Computed values

crystal & space group & system & functional & remark & result \\
\hline
an extra Ni atom in amorphous Ga2O3 & - & charge +2, mean over cells & r2SCAN meta-GGA & a learned potential made the glass & Ni Bader charge, initial configuration of migration 1.25 e; total magnetization at the starting point of the migration path 2 μ_B; distance from Ni to its nearest atom at the start of migration 1.91 Å; host strain energy at the start of the migration path 2.79 eV \\
SiC & No. 186 & substitutional O on the Si site at the (6,2) double Shockley stacking fault on the (0001) plane, 4H polytype, Zhdanov stacking sequence running towards the silicon face, in the 0 charge state & r2SCAN (VASP) & - & relaxation volume far from the fault -0.1 Å3 \\
(10-14) MgCl$_2$ & - & reaction Mg(CNCH3)* + 2 Cl* → Mg vacancy + MgCl2(CNCH3)(g) at a top Mg atom (originally bonded to 5 Cl), 1.56 nm² surface cell & ωB97M-V//r2SCAN+rVV10 & not checked against measurements & desorption energy (E$_{des}$) of the etch product 3.21 eV \\
amorphous InGaZnO_x (In/Ga/Zn molar ratio 2/3/1) & - & metal with a share of the trapped electrons at an O vacancy (charge 0) & r2SCAN meta-GGA & such values missed their lab check, which had only other elements; a learned potential made the glass; some sites may ionize in a larger cell; some sites include a lasting rearrangement of the glass & mean abs(C_Q) of ¹¹⁵In bonded to 5 O (5 sites) 205 MHz \\
amorphous InGaZnO_x (In/Ga/Zn molar ratio 5/1/3) & - & O atom (neighbours Ga at 1.79 Å (which has 3 O), In at 2.04 Å (4 O), Zn at 2.09 Å (3 O); 1.66 Å from the defect) at an O vacancy holding one H (charge 0; as H on metal; the missing O was bonded to 1 Ga and 2 Zn; nearest metals Zn at 1.6 Å, Zn at 2.0 Å, Ga at 2.3 Å, In at 3.1 Å and Ga at 3.4 Å) & r2SCAN meta-GGA & a learned potential made the glass; it may ionize in a larger cell; this form is never the stable one in HSE06 & l = 0 component of the spin population in the atom's PAW augmentation sphere 0.007 electrons; p-electron spin moment of the atom within its PAW sphere 0.064 electrons \\
one Sr atom on free-standing monolayer 1H-MoSe2 with one Se vacancy in the upper face & - & - & rev-vdW-DF2 on r2SCAN+rVV10 geometries & the same calculation in r2SCAN+rVV10 missed its lab check & binding energy at the most stable site, relative to the free atom (positive = bound) 3.38 eV; saddle-point energy for permeation relative to the free atom 3.12 eV; relative energy of the deepest site (zero: adatom on pristine sheet) -2.38 eV; ΔE$_{TS}$ for passing through the sheet (ref. adatom on pristine sheet) 4.12 eV \\
the transition state of the gas-phase protolysis In(CH3)2F + HF → In(CH3)F2 + CH4 & - & singlet path & ωB97X-D3(BJ) & - & In···C separation in the bond undergoing cleavage 2.31 Å; Mayer bond order of the scissile indium–carbon bond 0.63; H···F separation in the bond undergoing cleavage 1.15 Å; Mayer bond order of the scissile hydrogen–fluorine bond 0.46; incipient In–F bond distance 2.21 Å; Mayer bond order of the incipient In···F bond 0.36 \\
reaction Al(C2H5)2(EtCp)* → Al(C2H5)(EtCp)* + C2H5* on Al/Co-terminated CoAl(110) & - & - & rev-vdW-DF2 & this method missed its lab check; an adsorbate's ring lies on the surface, and has nearly left its metal & activation barrier relative to the adsorbed reactant 0.02 eV \\